Computed values

GGA-PBEsol gives ordered In₀.₇₅Ga₀.₂₅Sb in P4̄3m a highest zone-centre vibration of the computed cell of 195.7 cm⁻¹ and an energy of mixing from InSb and GaSb in the F-43m structure of 9.203 meV/atom.
r2SCAN+rVV10 gives the (110) facet of intermetallic NbRh in P4/mmm (10.0 Å thick layer) a work function of 4.5 eV.
LDA predicts that a neutral Ge vacancy defect in GeSi₂O₆ in C2 (supercell of 36 atoms) has a net spin moment of the cell of 4 μB and a largest spin moment on one atom of 0.848 μB.
PBE+D3 gives a substitutional Al impurity at the Zn site (site 2 of 2) in ordered Mg₀.₂₅Zn₀.₇₅O in I4̄2m (1 of 12 replaced) a substitution energy of -2.5 eV.
GGA-PBE gives a substitutional Cd impurity at the Ga site in intermetallic Be₄ReGa in F4̄3m (1 of 4 replaced) a density of states within about 0.4 eV of the Fermi level of 0.465 states/eV per atom.
PBE0@PBE predicts that an atomically thin sheet of As₂Te₃ in C2/m (layer count 1) has an electron affinity of 3.7 eV.
GGA-PBE predicts that ordered Sn₀.₂₅Si₀.₇₅ in Cm has a lattice constant a of 7.050 Å, a lattice constant b of 4.071 Å, a lattice constant c of 7.084 Å, a density of 3.514 g/cm³, a mean distance to the nearest neighbour of 2.430 Å and a mean distance from Si to its 4 nearest neighbours of 2.477 Å.
HSE06@PBE gives a substitutional N impurity at the O site (site 3 of 3) in strontium hafnium oxide (SrHfO₃) in Cmcm (with 4.17% nitrogen) a computed widest gap near the Fermi level of 2.735 eV, a computed gap between filled and empty levels of 2.076 eV, a net spin moment of the cell of 1 μB and a largest spin moment on one atom of 0.250 μB. Experiment gives undoped SrHfO3 (cubic perovskite, Pm-3m) a band gap of 6.1 eV.